compound; system; method; zero point energy (ZPE) [eV]; minimum harmonic frequency ω_min [cm^-1]; maximum harmonic vibrational wavenumber [cm^-1]
gaseous W(OH)2⁻; quartet, anion of: dihydroxotungsten; ωB97X-D3(BJ); 0.665; 19; 3812